Computed values

orthorhombic-phase Hf0.5Zr0.5O2 with TiN(111) top and bottom electrodes and 5.6 O atoms added per nm², Hf atom (bonded to 6 O at 2.05 to 2.37 Å and 1 N at 2.09 Å; bonded to the added N; 2.8 Å into the orthorhombic Hf0.5Zr0.5O2 from the electrode's outer plane that the polarization points towards) at interstitial N (1.5 Å outside the electrode's outer plane that the polarization points towards) in a stack by DFT (r2SCAN) (remark: one small model of the interface; the oxide has a head-to-head domain wall; includes a wider rearrangement of the stack) => ground-state Bader charge of Hf 2.60 e, number of extra electrons on the core-ionised atom in bands within approximately 1 eV of the Fermi level 0.57
AlN2Ti (space group I41/amd, tetragonal), migration of the Ar interstitial, resting state Ar_N plus kicked-out N, rate-limiting saddle of three-dimensional migration, CN = 2 Al + 4 N + 2 Ti, off-lattice host N by DFT (r2SCAN) => d_min(Ar-Al) 2.08 Å, d_min(Ar-N) 2.12 Å, d_min(Ar-Ti) 2.20 Å, Ar–vacancy distance (vacancy on the nearest ideal N site) 0.82 Å
Si(001) 2×1 surface without co-adsorbates, reaction F* + H* → HF(g) (recombinative desorption) at facing atoms of two dimer rows (Si-F and Si-H), 2.36 nm² supercell by rev-vdW-DF2//r2SCAN+rVV10 (remark: r2SCAN+rVV10 missed its lab check on barriers; a state with two lone dangling bonds may have a lower, spin-polarized form) => forward reaction barrier, E_a,fwd 2.52 eV, ΔE‡_rev (adsorbed products) 0.43 eV
the reaction N2O* → N2* + O* on Mo(110) precovered with 2.3 (EtCp) per nm², 1.75 nm² cell by optB88-vdW//rev-vdW-DF2 (remark: the same calculation in rev-vdW-DF2 missed its lab check on clean surfaces' barriers) => reverse E_a relative to isolated adsorbed products 2.65 eV, transition-state energy relative to the gas-phase reactant -3.24 eV
ordered Mg0.25Zn0.75Se (space group P-43m, cubic), Pd interstitial (Pd_i), alloy with an ordered atomic arrangement by DD-RSH-CAM (remark: a lower state may be missing; this method missed its lab check) => upper limit of the stable charge-state range 2 e, lowest thermodynamically stable charge state 0.00 e
Ni(tmeda)(CH3)Cl* + H* → Ni(tmeda)Cl* + CH4* on Ni(111), tmeda: tetramethylethylenediamine by RPBE//rev-vdW-DF2 (remark: this method puts whole depositions too far uphill) => ΔE_rxn (species adsorbed separately) -1.37 eV
(11-20) face of 4H-SiC, initially bare, after uptake of 7.5 S per square nanometre, reaction H2S(g) → S(surface) + H2(g), 1.07 nm² supercell by RPA@PBEsol//r2SCAN+rVV10 (remark: r2SCAN+rVV10 missed its lab check on metals) => integral reaction energy at this coverage, averaged from zero coverage -1.32 eV
AlMo3 (space group Pm-3n, cubic), unsupported nanowire of diameter 0.81 nm with its axis along [110], made, 24 atoms/cell, cell formula Al6Mo18, 300 K, I ∥ wire axis by RPBE on rescaled r2SCAN geometries (remark: not checked against measurements; functionals differ widely on its moments; its moments gain little, and may vanish with more k-points) => conductance in the ballistic limit (Fermi energy shifted by -0.2 eV) 1.68 G₀, conductance in the ballistic limit (Fermi energy shifted by -0.1 eV) 2.02 G₀, conductance in the ballistic limit (Fermi energy shifted by +0.1 eV) 1.70 G₀, conductance in the ballistic limit (Fermi energy shifted by +0.2 eV) 1.15 G₀
homogeneous gas-phase protolytic reaction between TiCl3F and HCl producing TiCl4 and HF by ωB97M-V//ωB97X-D3(BJ) (remark: this method missed its lab check on transition metals' reaction enthalpies) => enthalpy change from reactants to products at 298 K 29.1 kJ mol⁻¹, ΔG_r at 1 bar and 100 °C 34.5 kJ mol⁻¹, ΔG_r at 1 bar and 200 °C 36.0 kJ mol⁻¹, ΔG_r at 1 bar and 300 °C 37.6 kJ mol⁻¹, ΔG_r at 1 bar and 400 °C 39.1 kJ mol⁻¹
SiO2 on (1-100)-oriented SiC (4H polytype), O atom (bonded to 2 Si at 1.61 to 1.62 Å with an angle of 146°; 5.2 Å from the defect's centre; 6.0 Å into the amorphous SiO2 from the other interface) at an O vacancy (charge 0; 4.6 Å into the amorphous SiO2 from the interface) in a stack by r2SCAN ΔSCF on HSE06 geometries (remark: atoms' shifts narrowly missed their lab check; one small model of the interface) => O 1s binding energy shift with respect to the same atom without the defect -0.01 eV
H adatom on the Ni-terminated (100) facet of δ-Ni2Si, with lattice parameters b < a < c and 13.4 Si atoms per nm² preadsorbed, supercell area of 1.05 nm² by RPBE//rev-vdW-DF2 (remark: the same calculation in rev-vdW-DF2 missed its lab check on clean surfaces; the surface itself rearranges) => E_form (ref. H2(g)) -0.63 eV, adsorption energy relative to that on the clean surface (positive = destabilized) -0.45 eV
SiH3 adsorbed on Si-terminated Mo3Si(110) precovered with 14.8 F per nm², 1.35 nm² cell by optB88-vdW//rev-vdW-DF2 (remark: the same calculation in rev-vdW-DF2 missed its lab check on clean surfaces; the surface itself rearranges; the layer rearranges into a lower form than its reference; the layer has a lower arrangement that the search missed; may include a further rebuilding of the surface) => formation energy relative to SiH4(g) and H2(g) -0.05 eV, adsorption energy relative to that on the clean surface (positive = destabilized) 0.94 eV